Relaxed structures from a DFT study of Te on Sb's site at the Sb core of the 90° Shockley partial in AlSb (F-43m)

They can include metastable forms and reference structures, such as a clean host or a free molecule. Learned potentials proposed many of the starting structures, and made any amorphous part.

The defect in the dipole's cell (Al288Sb287Te, charge +1), relaxed in r2SCAN:
576
Lattice="21.3824 -21.4636 0.0156 23.9224 21.4636 -0.0279 0 0 17.4789" pbc="T T T"
Sb 22.248 -18.336 0.013
Al 24.749 -17.433 0.015
Sb 24.637 -14.757 0.01
Sb 17.072 -14.743 0.012
Al 19.603 -13.849 0.014
Sb 11.958 -11.17 0.023
Sb 19.564 -11.168 0.011
Sb 27.092 -11.156 0.002
Al 22.093 -10.28 0.008
Sb 22.127 -7.6 0.009
Sb 29.621 -7.617 0.001
Al 32.131 -6.757 0.023
Al 9.378 -6.661 0.019
Al 17.098 -6.691 0.001
Al 24.651 -6.703 0.005
Sb 32.192 -4.078 0.023
Sb 9.281 -3.985 0.02
Sb 24.781 -4.021 0.003
Al 4.179 -3.112 0.016
Al 19.793 -3.13 0.001
Al 27.306 -3.114 -0.005
Sb 20.167 -0.468 -0.002
Al 1.232 0.457 0.026
Sb 23.028 3.121 0.001
Sb 38.588 3.09 0.015
Sb 15.636 3.259 -0.007
Al 25.561 4.035 0
Al 41.113 4.042 -0.008
Al 18.126 4.076 0.004
Sb 18.199 6.732 0.009
Sb 25.69 6.713 0.006
Sb 33.328 6.656 0.037
Al 20.696 7.612 0.007
Al 28.225 7.604 0.009
Al 35.874 7.584 0.003
Sb 13.216 10.248 -0.015
Sb 20.726 10.279 0.008
Sb 28.269 10.285 0.007
Al 15.718 11.117 0.029
Al 23.221 11.195 0.004
Al 30.804 11.185 0.018
Sb 23.191 13.867 -0.005
Sb 30.776 13.868 0
Al 18.179 14.672 -0.006
Al 25.7 14.771 -0.003
Sb 25.585 17.443 -0.017
Al 20.545 18.314 -0.017
Sb 3.783 -0.449 0.094
Al 8.664 0.432 0.063
Al 33.304 3.951 0.091
Sb 15.691 13.776 0.075
Al 34.712 -3.281 0.217
Al 15.098 0.67 0.319
Sb 35.247 -0.67 0.738
Al 12.733 0.66 1.402
Sb 37.892 -0.665 1.934
Sb 13.326 -3.889 2.019
Al 13.267 -6.593 2.118
Sb 31.342 -0.501 2.13
Al 26.47 0.464 2.107
Sb 11.941 3.169 2.058
Al 7.07 4.077 2.14
Al 14.385 4.146 2.15
Al 9.477 7.63 2.12
Sb 18.488 -18.32 2.195
Al 21.003 -17.418 2.199
Sb 20.875 -14.746 2.195
Sb 28.368 -14.725 2.17
Al 15.758 -13.884 2.198
Al 23.389 -13.855 2.192
Sb 15.75 -11.182 2.19
Sb 23.346 -11.18 2.189
Sb 30.831 -11.181 2.167
Al 33.349 -10.363 2.183
Al 18.293 -10.278 2.197
Al 25.854 -10.278 2.19
Al 10.699 -10.225 2.212
Sb 33.337 -7.715 2.188
Sb 18.333 -7.59 2.203
Sb 25.881 -7.605 2.187
Sb 10.712 -7.514 2.2
Al 20.877 -6.704 2.195
Al 28.392 -6.723 2.182
Sb 5.497 -3.989 2.207
Sb 21.011 -4.023 2.2
Sb 28.491 -4.043 2.18
Al 38.257 -3.307 2.192
Al 31.001 -3.178 2.202
Al 15.972 -3.068 2.16
Al 23.554 -3.116 2.185
Al 8.026 -3.036 2.243
Sb 23.912 -0.448 2.167
Al 19.044 0.439 2.218
Al 42.793 0.478 2.154
Sb 4.609 3.117 2.182
Sb 19.296 3.114 2.189
Sb 26.837 3.13 2.171
Al 37.184 3.899 2.196
Al 21.802 4.021 2.189
Al 29.415 4.001 2.181
Sb 37.135 6.618 2.181
Sb 21.926 6.698 2.187
Sb 29.507 6.692 2.186
Sb 14.45 6.788 2.185
Al 16.96 7.603 2.194
Al 24.434 7.614 2.188
Al 32.063 7.57 2.231
Sb 16.974 10.259 2.21
Sb 24.485 10.293 2.186
Sb 32.094 10.277 2.201
Al 19.465 11.161 2.191
Al 27.005 11.202 2.186
Sb 19.428 13.827 2.191
Sb 26.983 13.881 2.18
Al 21.916 14.745 2.18
Al 29.51 14.795 2.186
Sb 21.802 17.416 2.168
Al 24.289 18.336 2.165
Sb 23.93 21.005 2.172
Al 35.829 -6.862 2.302
Sb 16.551 -0.45 2.255
Al 5.108 0.463 2.252
Sb 34.535 3.039 2.326
Sb 35.794 -4.21 2.429
Sb 7.708 -0.365 2.413
Al 33.789 0.458 2.66
Sb 12.775 -0.404 3.934
Al 38.904 0.457 4.237
Sb 14.508 -7.517 4.34
Al 12.171 -3 4.264
Sb 27.59 -0.452 4.332
Sb 41.49 -0.461 4.277
Al 30.095 0.462 4.258
Sb 15.553 3.108 4.313
Al 41.108 4.032 4.344
Al 10.74 4.116 4.267
Sb 10.722 6.772 4.293
Al 20.545 18.335 4.346
Sb 22.257 -18.332 4.382
Al 24.759 -17.431 4.384
Sb 17.07 -14.754 4.376
Sb 24.632 -14.761 4.377
Al 19.602 -13.858 4.377
Al 27.131 -13.867 4.37
Sb 11.96 -11.181 4.39
Sb 19.567 -11.179 4.375
Sb 27.078 -11.2 4.37
Al 22.094 -10.288 4.374
Al 29.582 -10.329 4.357
Al 14.49 -10.226 4.366
Sb 29.573 -7.675 4.366
Sb 22.132 -7.61 4.372
Al 32.092 -6.897 4.373
Al 17.074 -6.657 4.385
Al 24.65 -6.705 4.37
Al 9.46 -6.535 4.39
Sb 32.088 -4.26 4.363
Sb 39.483 -4.103 4.406
Sb 17.17 -3.969 4.394
Sb 24.777 -4.028 4.366
Sb 9.487 -3.805 4.393
Al 4.151 -3.125 4.38
Al 19.761 -3.109 4.381
Al 27.297 -3.127 4.362
Sb 3.779 -0.457 4.375
Al 15.275 0.422 4.412
Al 1.255 0.466 4.355
Al 22.709 0.451 4.389
Sb 23.043 3.121 4.367
Sb 30.665 3.097 4.393
Sb 38.563 3.116 4.362
Sb 8.244 3.257 4.357
Al 18.053 4.002 4.364
Al 25.577 4.031 4.358
Sb 33.323 6.644 4.443
Sb 18.166 6.677 4.375
Sb 25.706 6.716 4.362
Al 13.214 7.639 4.366
Al 20.667 7.579 4.364
Al 28.241 7.618 4.365
Al 35.875 7.57 4.374
Sb 13.21 10.287 4.375
Sb 20.711 10.251 4.369
Sb 28.296 10.309 4.362
Al 15.728 11.105 4.403
Al 23.206 11.178 4.364
Al 30.834 11.233 4.375
Sb 15.711 13.754 4.447
Sb 23.18 13.85 4.363
Sb 30.844 13.936 4.362
Al 18.18 14.692 4.384
Al 25.686 14.758 4.356
Sb 25.565 17.429 4.35
Sb 20.154 -0.448 4.454
Al 33.29 3.937 4.511
Al 34.508 -3.306 4.606
Al 8.826 0.667 4.696
Sb 34.007 -0.684 5.144
Al 11.186 0.652 5.781
Sb 31.35 -0.672 6.31
Sb 11.914 3.165 6.434
Sb 15.772 -11.15 6.546
Sb 30.831 -11.185 6.541
Al 13.263 -6.594 6.546
Sb 13.316 -3.888 6.539
Al 30.954 -3.304 6.536
Sb 37.899 -0.51 6.473
Al 26.455 0.482 6.541
Al 42.777 0.464 6.465
Al 14.406 4.034 6.51
Al 21.789 4.002 6.545
Sb 14.436 6.703 6.532
Sb 21.915 6.685 6.546
Al 9.483 7.619 6.495
Al 24.426 7.591 6.537
Sb 24.492 10.272 6.544
Al 19.464 11.138 6.549
Al 27.008 11.193 6.538
Sb 26.973 13.867 6.537
Al 21.915 14.748 6.54
Al 29.5 14.77 6.539
Sb 21.806 17.425 6.536
Al 24.295 18.344 6.532
Sb 23.955 21.018 6.51
Sb 18.464 -18.332 6.56
Al 20.987 -17.431 6.566
Sb 20.863 -14.756 6.566
Sb 28.365 -14.719 6.572
Al 23.381 -13.867 6.564
Al 15.802 -13.838 6.561
Sb 23.334 -11.191 6.562
Al 18.313 -10.268 6.558
Al 25.843 -10.294 6.553
Al 33.339 -10.333 6.574
Al 10.699 -10.23 6.575
Sb 33.33 -7.682 6.584
Sb 18.35 -7.589 6.553
Sb 25.861 -7.624 6.557
Sb 10.71 -7.52 6.571
Al 35.834 -6.852 6.639
Al 28.373 -6.762 6.554
Al 20.891 -6.705 6.556
Sb 28.442 -4.096 6.555
Sb 5.471 -4.022 6.555
Sb 21.025 -4.029 6.551
Al 38.217 -3.191 6.566
Al 7.987 -3.059 6.558
Al 23.566 -3.121 6.554
Al 15.929 -3.037 6.602
Sb 23.935 -0.455 6.564
Al 18.83 0.445 6.621
Al 4.893 0.452 6.603
Sb 4.604 3.127 6.558
Sb 19.269 3.105 6.554
Sb 26.818 3.148 6.555
Al 29.382 4.032 6.553
Al 37.28 4.021 6.582
Al 7.074 4.085 6.57
Sb 29.496 6.715 6.557
Sb 37.194 6.705 6.557
Al 16.938 7.574 6.559
Al 32.048 7.6 6.599
Sb 16.968 10.237 6.588
Sb 32.084 10.298 6.569
Sb 19.437 13.801 6.557
Sb 35.805 -4.199 6.719
Sb 7.38 -0.442 6.654
Sb 34.741 3.089 6.701
Sb 16.221 -0.366 6.771
Al 35.47 0.502 7.024
Sb 11.152 -0.432 8.295
Al 11.799 -3.027 8.625
Al 39.151 0.449 8.605
Al 30.357 0.455 8.613
Al 10.752 4.1 8.631
Sb 24.636 -14.757 8.749
Al 27.125 -13.82 8.743
Sb 19.565 -11.168 8.75
Sb 27.092 -11.156 8.741
Al 14.502 -10.258 8.736
Al 22.093 -10.28 8.747
Al 29.604 -10.287 8.726
Sb 14.542 -7.566 8.708
Sb 22.127 -7.601 8.748
Sb 29.621 -7.618 8.739
Al 17.098 -6.69 8.741
Al 24.651 -6.703 8.744
Sb 39.473 -4.128 8.724
Sb 17.228 -4.014 8.735
Sb 24.781 -4.022 8.743
Al 19.793 -3.129 8.741
Al 27.307 -3.116 8.735
Sb 20.166 -0.467 8.737
Sb 27.764 -0.453 8.661
Sb 41.655 -0.467 8.686
Al 22.691 0.453 8.724
Sb 8.308 3.119 8.723
Sb 23.027 3.124 8.736
Sb 30.7 3.114 8.71
Sb 15.636 3.26 8.732
Al 25.561 4.03 8.741
Al 41.114 4.042 8.731
Al 18.126 4.074 8.741
Sb 18.197 6.731 8.747
Sb 25.696 6.72 8.726
Sb 10.714 6.753 8.677
Al 13.219 7.596 8.715
Al 20.694 7.603 8.726
Al 28.24 7.594 8.75
Al 35.877 7.584 8.743
Sb 13.212 10.248 8.725
Sb 28.264 10.277 8.729
Al 23.183 11.219 8.659
Sb 23.194 13.878 8.741
Sb 30.774 13.868 8.736
Al 18.174 14.676 8.728
Al 25.707 14.775 8.716
Sb 25.584 17.445 8.72
Al 20.542 18.317 8.72
Sb 22.248 -18.337 8.752
Al 24.749 -17.434 8.754
Sb 17.073 -14.743 8.751
Al 19.604 -13.849 8.753
Sb 11.96 -11.17 8.763
Al 32.131 -6.757 8.762
Al 9.379 -6.662 8.758
Sb 32.192 -4.078 8.762
Sb 9.28 -3.985 8.758
Al 4.179 -3.114 8.752
Sb 3.782 -0.45 8.833
Al 8.663 0.431 8.803
Al 1.231 0.456 8.765
Sb 38.588 3.09 8.754
Al 33.306 3.949 8.831
Sb 33.331 6.654 8.775
Sb 20.714 10.272 8.755
Al 15.713 11.118 8.767
Al 30.808 11.187 8.759
Sb 15.687 13.777 8.815
Al 34.711 -3.28 8.955
Al 15.098 0.67 9.058
Sb 35.246 -0.67 9.476
Al 12.733 0.66 10.141
Sb 37.891 -0.664 10.674
Sb 13.326 -3.889 10.758
Al 26.471 0.461 10.847
Sb 11.941 3.169 10.797
Sb 18.488 -18.32 10.934
Al 21.004 -17.418 10.938
Sb 20.875 -14.746 10.934
Sb 28.367 -14.726 10.909
Al 15.759 -13.884 10.937
Al 23.389 -13.856 10.932
Sb 15.752 -11.182 10.93
Sb 23.345 -11.181 10.928
Sb 30.828 -11.182 10.907
Al 33.346 -10.363 10.922
Al 18.295 -10.278 10.937
Al 25.854 -10.279 10.929
Sb 33.334 -7.715 10.927
Sb 18.334 -7.589 10.942
Sb 25.881 -7.606 10.927
Sb 10.712 -7.514 10.94
Al 20.878 -6.704 10.934
Al 28.393 -6.725 10.921
Al 13.268 -6.592 10.857
Sb 5.492 -3.992 10.947
Sb 21.012 -4.023 10.94
Sb 28.492 -4.046 10.92
Al 38.255 -3.306 10.931
Al 31.002 -3.18 10.941
Al 15.973 -3.067 10.9
Al 23.555 -3.116 10.924
Sb 31.343 -0.503 10.869
Sb 23.912 -0.447 10.907
Al 42.793 0.478 10.893
Sb 4.609 3.116 10.922
Sb 19.297 3.118 10.929
Sb 26.839 3.13 10.911
Al 37.185 3.899 10.936
Al 21.806 4.014 10.928
Al 29.42 3.994 10.921
Al 7.07 4.076 10.879
Al 14.386 4.146 10.889
Sb 37.136 6.618 10.92
Sb 21.907 6.705 10.927
Sb 29.515 6.685 10.925
Sb 14.45 6.788 10.925
Al 24.437 7.515 10.927
Al 9.476 7.63 10.859
Al 16.96 7.603 10.933
Sb 16.968 10.259 10.949
Te 24.48 10.294 10.925
Sb 32.095 10.275 10.941
Al 19.453 11.171 10.931
Al 27.094 11.233 10.925
Sb 19.419 13.834 10.931
Sb 26.97 13.895 10.92
Al 21.903 14.752 10.919
Al 29.517 14.791 10.925
Sb 21.8 17.42 10.908
Al 24.29 18.335 10.904
Sb 23.93 21.004 10.911
Al 10.702 -10.225 10.952
Al 35.826 -6.861 11.041
Al 8.024 -3.039 10.983
Sb 16.552 -0.448 10.995
Al 19.046 0.44 10.957
Al 5.106 0.462 10.992
Al 32.072 7.567 10.971
Sb 34.537 3.038 11.065
Sb 35.792 -4.209 11.168
Sb 7.706 -0.368 11.152
Al 33.79 0.457 11.4
Sb 12.775 -0.404 12.673
Al 12.171 -3 13.004
Sb 41.49 -0.459 13.016
Al 30.096 0.46 12.998
Al 38.903 0.458 12.977
Al 10.74 4.116 13.006
Sb 10.721 6.772 13.032
Sb 22.257 -18.333 13.122
Al 24.759 -17.432 13.124
Sb 17.07 -14.754 13.116
Sb 24.631 -14.762 13.117
Al 19.602 -13.858 13.117
Al 27.131 -13.867 13.11
Sb 11.962 -11.181 13.129
Sb 19.568 -11.179 13.115
Sb 27.078 -11.2 13.11
Al 22.095 -10.288 13.113
Al 29.581 -10.33 13.097
Al 14.492 -10.226 13.105
Sb 29.573 -7.675 13.106
Sb 22.132 -7.61 13.112
Sb 14.509 -7.517 13.079
Al 32.092 -6.897 13.113
Al 17.074 -6.657 13.124
Al 24.651 -6.706 13.109
Al 9.461 -6.536 13.13
Sb 32.088 -4.26 13.103
Sb 39.481 -4.101 13.145
Sb 17.171 -3.969 13.134
Sb 24.777 -4.029 13.105
Sb 9.486 -3.806 13.133
Al 4.151 -3.126 13.122
Al 19.761 -3.109 13.121
Al 27.297 -3.129 13.101
Sb 3.779 -0.458 13.115
Sb 27.591 -0.454 13.071
Al 22.71 0.45 13.129
Al 1.254 0.465 13.095
Sb 15.553 3.109 13.053
Sb 23.042 3.123 13.111
Sb 30.667 3.094 13.134
Sb 38.564 3.117 13.102
Sb 8.244 3.255 13.096
Al 18.053 4 13.106
Al 25.577 4.026 13.096
Al 41.109 4.033 13.084
Sb 18.163 6.677 13.116
Sb 25.712 6.723 13.12
Al 13.214 7.639 13.106
Al 20.666 7.569 13.124
Al 28.256 7.608 13.104
Al 35.878 7.57 13.114
Sb 20.699 10.244 13.101
Sb 13.206 10.287 13.113
Sb 28.29 10.301 13.119
Al 15.722 11.107 13.144
Al 30.839 11.235 13.112
Sb 23.183 13.861 13.096
Sb 30.842 13.936 13.105
Al 18.175 14.696 13.129
Al 25.694 14.762 13.116
Sb 25.564 17.43 13.091
Al 20.543 18.338 13.087
Sb 20.154 -0.447 13.193
Al 15.275 0.422 13.152
Sb 33.326 6.643 13.183
Al 23.168 11.202 13.188
Sb 15.707 13.755 13.186
Al 34.507 -3.306 13.347
Al 33.293 3.936 13.251
Al 8.826 0.666 13.435
Sb 34.008 -0.684 13.884
Al 11.187 0.651 14.52
Sb 31.35 -0.672 15.051
Sb 37.899 -0.51 15.213
Al 42.777 0.464 15.206
Sb 11.914 3.165 15.173
Al 9.483 7.619 15.234
Sb 23.955 21.018 15.25
Sb 18.464 -18.332 15.3
Al 20.987 -17.431 15.305
Sb 20.863 -14.756 15.306
Sb 28.365 -14.719 15.311
Al 23.381 -13.867 15.304
Al 15.802 -13.838 15.301
Sb 15.772 -11.15 15.286
Sb 23.334 -11.191 15.302
Sb 30.831 -11.185 15.282
Al 18.312 -10.268 15.298
Al 25.843 -10.294 15.293
Al 33.339 -10.333 15.315
Al 10.699 -10.23 15.311
Sb 33.33 -7.682 15.324
Sb 18.35 -7.589 15.292
Sb 25.861 -7.624 15.297
Sb 10.71 -7.52 15.31
Al 28.373 -6.762 15.294
Al 20.891 -6.705 15.296
Al 13.263 -6.594 15.285
Sb 28.442 -4.096 15.295
Sb 5.471 -4.022 15.297
Sb 21.025 -4.029 15.291
Sb 13.316 -3.888 15.278
Al 30.954 -3.304 15.277
Al 38.217 -3.191 15.308
Al 7.987 -3.059 15.299
Al 23.566 -3.121 15.292
Al 15.929 -3.037 15.341
Sb 23.935 -0.455 15.303
Al 4.893 0.452 15.343
Al 26.455 0.482 15.277
Sb 4.604 3.127 15.297
Sb 19.269 3.105 15.296
Sb 26.818 3.148 15.293
Al 14.406 4.034 15.25
Al 21.789 4.002 15.292
Al 29.382 4.032 15.291
Al 37.28 4.021 15.322
Al 7.074 4.084 15.309
Sb 14.436 6.702 15.271
Sb 21.915 6.685 15.301
Sb 29.496 6.715 15.303
Sb 37.194 6.705 15.298
Al 16.938 7.574 15.304
Al 24.426 7.59 15.303
Al 32.049 7.6 15.337
Sb 16.967 10.237 15.322
Sb 24.492 10.271 15.299
Sb 32.084 10.298 15.307
Al 19.464 11.138 15.304
Al 27.008 11.193 15.303
Sb 19.437 13.801 15.294
Sb 26.974 13.866 15.291
Al 21.915 14.748 15.295
Al 29.5 14.769 15.286
Sb 21.806 17.425 15.271
Al 24.295 18.344 15.278
Al 35.834 -6.852 15.381
Sb 7.38 -0.442 15.394
Al 18.83 0.445 15.362
Sb 34.741 3.089 15.441
Sb 35.805 -4.199 15.459
Sb 16.221 -0.366 15.511
Al 35.47 0.501 15.764
Sb 11.153 -0.431 17.034
Al 39.152 0.448 17.345
Sb 14.541 -7.566 17.447
Al 11.799 -3.027 17.365
Sb 27.763 -0.451 17.399
Sb 41.656 -0.469 17.425
Al 30.355 0.457 17.353
Al 10.752 4.1 17.371
Sb 10.715 6.754 17.416
Al 27.125 -13.819 17.482
Al 14.5 -10.258 17.475
Al 29.604 -10.286 17.466
Sb 39.475 -4.131 17.463
Sb 17.227 -4.015 17.475
Al 22.691 0.454 17.463
Sb 8.308 3.12 17.462
Sb 30.697 3.116 17.45
Al 13.22 7.596 17.455
